Formula & Symmetry & System & Method & Mean outward relaxation of the nearest neighbours around the defect [Å] & Largest displacement of a host atom [Å] \\
\hline
FeRh2Al3 & P4/mmm & neutral Rh vacancy, 24-atom cell & r2SCAN & -0.009 & 0.025 \\
TiSi4C5 & Imm2 & neutral Ti vacancy, 50-atom cell & HSE06 & -0.162 & 0.692 \\
Hg10SSeTe8 & P1 & point defect Vac_Hg^{0} (site 2 of 10), 40-atom supercell & r2SCAN & -0.106 & 1.192 \\
AuKSe2 & P4/mbm & point defect Vac_K^{0}, 32-atom supercell & r2SCAN & -0.019 & 0.341 \\
Sn2Ge3Si7 & Pm & point defect Vac_Ge^{0} (site 3 of 3), 24-atom supercell & r2SCAN & -0.435 & 1.485 \\
CoPt2Ni2 & I4mm & neutral Pt vacancy (next to 4 Co, 4 Ni and 4 Pt), 25-atom cell & PBEsol & -0.049 & 0.058 \\
SnInRu2 & P4/mmm & point defect Vac_Sn^{0}, 32-atom supercell & r2SCAN & 0.059 & 0.111 \\
Au2PdLa3Mg3 & P31m & point defect Vac_Au^{0}, 54-atom supercell & r2SCAN & 0.040 & 0.078 \\
PtBa3As4 & Immm & point defect Vac_Ba^{0} (8-fold site), 40-atom supercell & r2SCAN & 0.058 & 0.288 \\
Zn2MgS2Te & P3m1 & point defect Mg_Zn^{0} (next to 1 S and 3 Te), 54-atom supercell & r2SCAN & 0.086 & 0.160 \\
Hg3Zn5S4Te4 & Pm & neutral S-on-Hg antisite (next to 4 S), 32-atom cell & r2SCAN & -0.131 & 0.883 \\
ordered Ta0.5Nb0.5P & Pc & point defect Vac_Nb^{0} (site 2 of 2), 32-atom supercell & r2SCAN & -0.014 & 0.078 \\
AgPd4Sr & F-43m & point defect Vac_Pd^{0}, 24-atom supercell & r2SCAN & 0.009 & 0.136 \\
Sc6C2PSe3 & P-1 & neutral C vacancy, 36-atom cell & r2SCAN & 0.207 & 0.323 \\
ZnCu2Zr & Fm-3m & point defect Vac_Zr^{0}, 32-atom supercell & r2SCAN & -0.502 & 0.975 \\
ordered Cd0.6Hg0.4Te & Cm & point defect Te_Hg^{0} (site 2 of 2), 30-atom supercell & r2SCAN & 0.177 & 0.311 \\
GaCsSe2 & C2/c & point defect Vac_Cs^{0}, 32-atom supercell & r2SCAN & 0.018 & 0.290 \\
ordered Hf0.2Ti0.8C & C2/m & point defect Vac_Ti^{0} (site 2 of 2), 30-atom supercell & r2SCAN & 0.094 & 0.138 \\
Zr3YN4 & Cmmm & point defect Vac_N^{0} (next to 2 Y and 4 Zr), 32-atom supercell & r2SCAN & 0.062 & 0.114 \\
Mg4CdTe5 & Cm & neutral Mg vacancy (site 4 of 4), 30-atom cell & r2SCAN & -0.166 & 0.262 \\
AgNiCa2C & P4/mmm & point defect Vac_Ag^{0}, 30-atom supercell & r2SCAN & -0.009 & 0.042 \\
Al2CuNiRu2 & P4mm & point defect Ni_Cu^{0}, 24-atom supercell & r2SCAN & -0.015 & 0.028 \\
Al2CuIr2CrZr2 & P-4m2 & point defect Vac_Ir^{0} (site 2 of 2), 32-atom supercell & r2SCAN & -0.067 & 0.167 \\
PrRu4P12 & Im-3 & neutral P-on-Ru antisite, 34-atom cell & PBEsol & 0.085 & 0.141 \\